Calculated properties

Formula & Space group & Method & Result \\
\hline
Y4AgIn & P4/mmm & r²SCAN & net spin moment 0.42 μ_B/atom \\
tetragonal La2Au4Ga3Ge & P-4m2, no. 115 & r²SCAN & Ge 4p partial density of states at the Fermi level per eV per Ge atom 0.29 \\
hexagonal LuHPo & P-6m2, no. 187 & r²SCAN & energy above hull (E_hull) 39 meV atom⁻¹; cohesive energy Ec 3.89 eV atom⁻¹; density ρ 10.85 g/cm³; heat of formation with spin-orbit effects included -0.867 eV atom⁻¹ \\
Sr6Nb2O11 & P1 & r2SCAN shifted to the HSE06 gap & direct absorption edge (α = 1 μm⁻¹) 5.27 eV; computed absorption onset energy minus bandgap 0.21 eV; direct absorption edge (α = 10 μm⁻¹) 5.52 eV; α_dir(589 nm) 0.00 per μm; photovoltaic efficiency limit of a 0.5 μm film from direct optical transitions 0.0 % \\
hexagonal CrFeIr & P-6m2, no. 187 & r²SCAN & maximum spin moment within an atomic sphere 2.84 μB \\
tetragonal Sc3VO & P4/mmm, no. 123 & r²SCAN & Sc 3d partial density of states at the Fermi level per eV per Sc atom 0.62; V 3d partial density of states at the Fermi level per eV per V atom 0.33; O 2p partial density of states at the Fermi level per eV per O atom 0.011 \\
orthorhombic TiAl5 & Cmmm, no. 65 & r²SCAN & Ti 3d partial density of states at the Fermi level per eV per Ti atom 1.56; Al 3p partial density of states at the Fermi level per eV per Al atom 0.30 \\
tetragonal Ti2NbMn3 & P4/mmm, no. 123 & r²SCAN & computed band gap Eg 0.00 eV \\
Mg2Au & P-62m & r²SCAN & DOS at EF 0.27 per eV per atom \\
tetragonal Rb3CrF7 & P4/mbm, no. 127 & r2SCAN+U & Vzz at the Cr nucleus -12.4 ×10²¹ V/m²; electric field gradient asymmetry η at the chromium nucleus 0.09; absolute value of eQV_zz/h at the chromium nucleus 45.0 MHz; highest ν_NQR(Cr) 22.5 MHz \\
Na2GdIO6 & P21/c & HSE & computed minimum direct band gap 4.66 eV; computed Eg^SOC 4.56 eV \\
monoclinic RbTiVBr6 & C2/c, no. 15 & r2SCAN+U+rVV10 & Br 4p PDOS per atom integrated over occupied states 5.5; band center ε_4p − E_VBM of occupied Br states -2.98 eV \\